At the r2SCAN+rVV10 level, Cd3TeO5 (P2_1/c, monoclinic) shows an E_form of -1.2 eV atom⁻¹.

According to r2SCAN+U, Sr2Cu3FeO5 (Cmcm, orthorhombic) has an E_form of -1.6 eV atom⁻¹.

According to DFT-r2SCAN, La2HfO4 (P3m1, trigonal) has an E_form of -3.4 eV atom⁻¹.

According to r2SCAN+rVV10, Au2O3Se3S (P1, triclinic) has an E_form of -0.6 eV atom⁻¹.

According to DFT-r2SCAN, InZr2TiN5 (Pnma, orthorhombic) has an E_form of -1.4 eV atom⁻¹.

At the r2SCAN+rVV10 level, La3ScAs4 (R3m, rhombohedral) shows an E_form of -1.7 eV atom⁻¹.

According to r2SCAN+rVV10, ZnInTe (Cm, monoclinic) has an E_form of -0.3 eV atom⁻¹.

At the DFT-r2SCAN level, Ir2SnB (Pmmn, orthorhombic) shows an E_form of -0.2 eV atom⁻¹.

According to DFT-r2SCAN, Cu2AuGe (Pmma) has an E_form of 0.0 eV atom⁻¹.

At the DFT-r2SCAN level, ZrReSi (P-62m) shows an E_form of -0.8 eV atom⁻¹.

According to DFT-r2SCAN, Cu9Ta16O48 (Fmmm, orthorhombic) has an E_form of -2.5 eV atom⁻¹.

According to DFT-r2SCAN, WGa9 (C2/m) has an E_form of 0.0 eV atom⁻¹.

According to DFT-r2SCAN, ThAg2P2 (P-3m1, trigonal) has an E_form of -0.8 eV atom⁻¹.

At the r2SCAN+rVV10 level, zirconium triselenide (P2_1/m, monoclinic) shows an E_form of -1.2 eV atom⁻¹.

According to DFT-r2SCAN, Pt4Ge (Cmcm, orthorhombic) has an E_form of -0.1 eV atom⁻¹.

According to DFT-r2SCAN, NiAl2ZrN4 (R3m, rhombohedral) has an E_form of -1.1 eV atom⁻¹.

According to DFT-r2SCAN, VWCu2 (P21/m) has an E_form of 0.0 eV atom⁻¹.

According to DFT-r2SCAN, Ti4CrMnInAl (Pmm2, orthorhombic) has an E_form of -0.3 eV atom⁻¹.

According to DFT-r2SCAN, K2SiP2 (Ibam) has an E_form of -0.6 eV atom⁻¹.

At the r2SCAN+rVV10 level, YSn2TaN4 (P-3m1, trigonal) shows an E_form of -0.8 eV atom⁻¹.

At the r2SCAN+rVV10 level, Zn4SnO5 (Pm) shows an E_form of -1.6 eV atom⁻¹.

According to DFT-r2SCAN, PdSi3 (Cmce, orthorhombic) has an E_form of 0.1 eV atom⁻¹.

At the r2SCAN+U+rVV10 level, LiVOF3 (P-1, triclinic) shows an E_form of -2.8 eV atom⁻¹.

According to r2SCAN+rVV10, Cu3Ge2Sb5 (P1, triclinic) has an E_form of 0.1 eV atom⁻¹.

According to DFT-r2SCAN, BaCrS3 (Immm, orthorhombic) has an E_form of -1.4 eV atom⁻¹.

At the DFT-r2SCAN level, SrY2ZnO5 (P4/ncc, tetragonal) shows an E_form of -3.1 eV atom⁻¹.

At the DFT-r2SCAN level, LaLu2N3 (P4mm) (no spin) shows an E_form of -1.8 eV atom⁻¹.

According to DFT-r2SCAN, YNi2C2 (Cm, monoclinic) has an E_form of -0.3 eV atom⁻¹.

At the DFT-r2SCAN level, Ba3SrCu2Se4 (P1) (no spin) shows an E_form of -1.8 eV atom⁻¹.

According to DFT-r2SCAN, CaY2TiO6 (Cmcm) has an E_form of -3.5 eV atom⁻¹.

At the DFT-HSE06 level, Rb2K3Ag4TbCu4F32 (P4, tetragonal) shows an E_form of -1.9 eV atom⁻¹.

According to r2SCAN+U, Li11Cr3Ti4O18 (C2/m, monoclinic) has an E_form of -2.7 eV atom⁻¹.